Formula & Symmetry & Method & Calculated least direct gap [eV] \\
\hline
BaZrSe2S & Pnma, orthorhombic & r2SCAN+rVV10 & 0.89 \\
CsAg(NO3)F & P-6m2, hexagonal & hybrid DFT (HSE06) & 4.13 \\